We ran r²SCAN-D4//ωB97X-D3(BJ) on the gas-phase dissociative ionization e⁻ + MoSCl4 → MoCl4 + S⁺ + 2 e⁻ (remark: not checked against measurements) and found that its thermochemical threshold energy at 0 K is 13.45 eV.